| Crystal | System | Theory | Remark | Result |
|---|---|---|---|---|
| diamond(111), with one H on each top C atom | C atom (in C6H18HfN3; bonded to 3 H and N; one of 6 alike) of the adsorbed product of the step C-H* + Hf(NMe2)4 → C-Hf(NMe2)3* + HNMe2, surface coverage 1.14 nm⁻² | r2SCAN on r2SCAN+rVV10 geometries | the product may have lower forms | initial-state Bader charge of C (no core hole) 0.38 e; atoms-in-molecules (AIM) charge on C with the core vacancy present and its charge counted -0.76 e; ΔN_Bader of the adsorbate (core-hole state minus ground state, overestimates charge transfer) 0.16; range of initial-state C 1s core-level shifts among like atoms (max − min) 0.10 eV |
| AlN(10-10), with one F on each top Al and one H on each top N | C atom (bonded to 3 H and N; one of 8 alike) of intact adsorbed Hf(NMe2)4, surface coverage 1.08 nm⁻² | r2SCAN on r2SCAN+rVV10 geometries | - | initial-state Bader charge of C (no core hole) 0.42 e; atoms-in-molecules (AIM) charge on C with the core vacancy present and its charge counted -0.77 e; ΔN_Bader of the adsorbate (core-hole state minus ground state, overestimates charge transfer) 0.10; range of initial-state C 1s core-level shifts among like atoms (max − min) 0.86 eV |
| pristine copper (111) substrate | C atom (bonded to 2 H and 2 C; one of 2 alike) of intact adsorbed (1,3-cyclohexadiene)(methylcyclopentadienyl)iridium, surface coverage 0.67 nm⁻² | r2SCAN on r2SCAN+rVV10 geometries | partly dissociated, with a bond stretched by over 18% | initial-state Bader charge of C (no core hole) 0.03 e |
| chlorine-passivated α-Al2O3(0001), 5.1 terminal Cl + 5.1 bridging OH per nm² | C atom (in C6H18N3Zr; bonded to 3 H and N; one of 6 alike) of the adsorbed product of the step O-H* + Zr(NMe2)4 → O-Zr(NMe2)3* + HNMe2, surface coverage 0.73 nm⁻² | r2SCAN on r2SCAN+rVV10 geometries | the product may have lower forms | initial-state Bader charge of C (no core hole) 0.38 e; atoms-in-molecules (AIM) charge on C with the core vacancy present and its charge counted -0.75 e; ΔN_Bader of the adsorbate (core-hole state minus ground state, overestimates charge transfer) 0.13; range of initial-state C 1s core-level shifts among like atoms (max − min) 0.68 eV |
| Pt(111), with a quarter layer of O in fcc hollows (2×2) | C atom (in CO; bonded to O, and to Pt of the surface) of the adsorbed product of the step Ru(dmbd)(CO)3 → Ru(dmbd)(CO)2* + CO* (dmbd = 2,3-dimethylbutadiene), coverage 0.94 per nm² | r2SCAN on r2SCAN+rVV10 geometries | the program warned about the relaxation's electronic state; the product may have lower forms | initial-state Bader charge of C (no core hole) 1.11 e; atoms-in-molecules (AIM) charge on C with the core vacancy present and its charge counted 0.41 e; ΔN_Bader of the adsorbate (core-hole state minus ground state, overestimates charge transfer) 1.13 |
| bare zinc-blende ZnS(110) | C atom (bonded to 3 H and O) of intact adsorbed MeOH, surface coverage 0.82 nm⁻² | r2SCAN on r2SCAN+rVV10 geometries | - | initial-state Bader charge of C (no core hole) 0.52 e; atoms-in-molecules (AIM) charge on C with the core vacancy present and its charge counted -0.59 e; ΔN_Bader of the adsorbate (core-hole state minus ground state, overestimates charge transfer) 0.15 |
| α-cristobalite SiO2(101) with 4.9 single silanols per nm² | C atom (in C7H9MgO3; bonded to H, O and 2 C) of the adsorbed product of the step O-Mg(EtCp)* + O3 → O-Mg(EtCpO3)* (earlier: Mg(EtCp)2 binds at O-H and loses EtCp as EtCpH), coverage 0.61 per nm² | r2SCAN on r2SCAN+rVV10 geometries | the product may have lower forms | initial-state Bader charge of C (no core hole) 0.43 e; atoms-in-molecules (AIM) charge on C with the core vacancy present and its charge counted -0.57 e; ΔN_Bader of the adsorbate (core-hole state minus ground state, overestimates charge transfer) 0.07 |
| bare Cu2O(111) surface | C atom (bonded to 3 H and C) of intact adsorbed acetic acid, surface coverage 0.81 nm⁻² | r2SCAN on r2SCAN+rVV10 geometries | another termination may be more stable; the surface is metastable, as it has a lower form; includes a rearrangement of the slab; less sure, as electrons probably drifted into a level that the hole pulls down | atoms-in-molecules (AIM) charge on C with the core vacancy present and its charge counted -1.10 e; ΔN_Bader of the adsorbate (core-hole state minus ground state, overestimates charge transfer) 0.19 |
| p(2×1)-O/Mo(110) (0.5 ML, threefold hollow) | C atom (in C13H17HfO; bonded to 3 C and Hf; one of 2 alike) of reacted Hf(MeCp)2Me(OMe) (split into C13H17HfO (on Mo and O) and CH3 (on Mo)), surface coverage 0.55 nm⁻² | r2SCAN on r2SCAN+rVV10 geometries | other products may be lower | initial-state Bader charge of C (no core hole) -0.16 e; atoms-in-molecules (AIM) charge on C with the core vacancy present and its charge counted -1.24 e; ΔN_Bader of the adsorbate (core-hole state minus ground state, overestimates charge transfer) 0.59 |
| 4H-CSi | Be–Ge complex (BeSi–GeSi), 4H host, defect of charge -2 at the Si site having 4 C atoms between 1.89 and 1.90 Å away | r2SCAN meta-GGA | - | Q_C (Bader, single atom at r = 1.1 Å from the defect centre) -2.43 e; average partial charge from Bader analysis of 2 carbon atoms 2.4 Å away from the defect center -2.79 e; average partial charge from Bader analysis of 2 carbon atoms 2.5 Å away from the defect center -2.48 e; average partial charge from Bader analysis of 2 silicon atoms 2.6 Å away from the defect center 2.77 e; average partial charge from Bader analysis of 2 silicon atoms 2.7 Å away from the defect center 2.77 e; Q_C (Bader, single atom at r = 3.3 Å from the defect centre) -2.79 e |
| hydroxylated anatase TiO2(001), with 4.7 terminal OH per nm² | C atom (in C12H30N3Ti; bonded to 2 H, N and C; one of 6 alike) of the adsorbed product of the step O-H* + Ti(NEt2)4 → O-Ti(NEt2)3* + HNEt2, coverage 0.78 per nm² | r2SCAN on r2SCAN+rVV10 geometries | the real surface's full reconstruction is left out; the product may have lower forms | initial-state Bader charge of C (no core hole) 0.42 e; atoms-in-molecules (AIM) charge on C with the core vacancy present and its charge counted -0.72 e; ΔN_Bader of the adsorbate (core-hole state minus ground state, overestimates charge transfer) 0.10; range of initial-state C 1s core-level shifts among like atoms (max − min) 0.09 eV |
| aminated monoclinic HfO2(001), with 3.8 bridging NH2 and 3.8 bridging OH per nm² | C atom (bonded to 3 F and C; one of 2 alike) of intact adsorbed hexafluoroacetylacetone (enol), coverage 0.95 per nm² | r2SCAN on r2SCAN+rVV10 geometries | the surface is metastable, as it has a lower form; at best metastable, as a reacted form is lower; a bond of the surface opens | initial-state Bader charge of C (no core hole) 1.83 e; atoms-in-molecules (AIM) charge on C with the core vacancy present and its charge counted 0.91 e; ΔN_Bader of the adsorbate (core-hole state minus ground state, overestimates charge transfer) 0.20 |
| hydroxylated hexagonal La2O3(0001), with 10.0 OH per nm² | C atom (in C6H19N3OTa; bonded to 3 H and N; one of 6 alike) of the adsorbed product of the step O-Ta(NMe2)4* + H2O → O-Ta(NMe2)3(OH)* + HNMe2 (earlier: Ta(NMe2)5 binds at O-H and loses NMe2 as HNMe2), coverage 0.83 per nm² | r2SCAN on r2SCAN+rVV10 geometries | one of several forms of this termination; the surface is metastable, as it has a lower form; the product may have lower forms; a little less sure, as it converged slowly | atoms-in-molecules (AIM) charge on C with the core vacancy present and its charge counted -0.75 e; ΔN_Bader of the adsorbate (core-hole state minus ground state, overestimates charge transfer) 0.16 |
| bare MgO(100) surface | C atom (in a molecule with no bond to the surface; bonded to H, 2 C and Hf; one of 5 alike) of intact adsorbed HfCp(NMe2)3, surface coverage 0.71 nm⁻² | r2SCAN on r2SCAN+rVV10 geometries | - | initial-state Bader charge of C (no core hole) -0.13 e; atoms-in-molecules (AIM) charge on C with the core vacancy present and its charge counted -1.26 e; ΔN_Bader of the adsorbate (core-hole state minus ground state, overestimates charge transfer) 0.11; range of initial-state C 1s core-level shifts among like atoms (max − min) 0.10 eV |
| hydroxylated monoclinic ZrO2(-111) surface (4.5 bridging OH/nm²) | C atom (in C12H10Co2O6; bonded to O and Co; one of 5 alike) of reacted dicobalt hexacarbonyl tert-butylacetylene (rearranged), surface coverage 0.75 nm⁻² | r2SCAN on r2SCAN+rVV10 geometries | other products may be lower | initial-state Bader charge of C (no core hole) 0.92 e; range of initial-state C 1s core-level shifts among like atoms (max − min) 0.34 eV |
| dimerized Si(100) (2×1) with a monolayer of H, one on each dimer atom | C atom (in C5H7CuO2; bonded to 3 H and C; one of 2 alike) of the adsorbed product of the step Si-H* + Cu(acac)2 → Si-Cu(acac)* + Hacac, surface coverage 0.85 nm⁻² | r2SCAN on r2SCAN+rVV10 geometries | the product may have lower forms | initial-state Bader charge of C (no core hole) -0.05 e; atoms-in-molecules (AIM) charge on C with the core vacancy present and its charge counted -1.15 e; ΔN_Bader of the adsorbate (core-hole state minus ground state, overestimates charge transfer) 0.19 |